DFT results

r²SCAN predicts that a (11-20)-oriented surface of HgMg₃S₂Se₂ (space group No. 156) (10.4 Å film) has a mean distance to the closest neighbouring atom of 2.467 angstrom, an extent of the slab's atomic coordinates along the surface normal of 8.799 angstrom and a shortest interatomic distance of 2.345 angstrom. GGA-PBE gives a (100)-oriented surface of Te₅Se (space group No. 5) (17.5 Å film) a γ_surf of 0.40 J/m². GGA-PBEsol predicts that a neutral In vacancy (site 1 of 2) in InGaN₂ (space group No. 156) (under +2.4% of biaxial strain in the (0001) plane (on the ordered crystal's own axes), 32-atom cell) (remark: doubtful: the moment doesn't fit the electron count, so bands are partly filled on this k-mesh) has a total spin magnetic moment of the cell of 2.816 μB and a largest local magnetic moment (spin contribution) of 0.456 μB. GGA-PBEsol gives the (010) surface of CoFe (space group Cmme) (4.0 Å film) a mean distance to the closest neighbouring atom of 2.354 angstrom, an extent of the slab's atomic coordinates along the surface normal of 1.957 angstrom and a shortest interatomic distance of 2.310 angstrom. RPBE+D3 predicts that a Sn-for-Pb substitution in Li₄Au₂GaPb (space group No. 160) (1 in 4) has an electronic density of states near the Fermi level (within about 0.4 eV) of 0.283 states/eV per atom. r²SCAN predicts that a (11-20) surface slab of PdAu (about 8 Å thick ({110} on the underlying cubic axes)) has a WF of 5.05 eV. GGA-PBEsol gives a W-for-Mo substitution in NbMoN₂ (space group No. 164) (1 in 8) an electronic density of states near the Fermi level (within about 0.4 eV) of 0.441 states/eV per atom. GGA-PBEsol predicts that a (110)-oriented surface of argutite (germanium dioxide) (12.5 Å film) has an electron affinity χ of 6.55 eV. GGA-PBE predicts that a (001)-oriented surface of Fe₃Ni₂ (space group No. 12) (5.5 Å film) has a net spin moment of 1.95 μB per atom. PET-OMAD-S (machine-learned potential) predicts that GaAl₂Sb₃ (space group No. 44) has an average volume per atom of 28.9 Å3/atom. WC predicts that a (100)-oriented surface of TiRuO₄ (space group No. 65) (12.9 Å film) (remark: doubtful: it includes the strain energy of another functional's geometry) has a γ_surf of 1.12 J/m². GGA-PBEsol predicts that a (100) film of HfWNi4 (about 8 Å thick ({001} on the underlying tetragonal axes), with Fe for the outermost Ni) has a net spin moment of 0.60 μB per atom.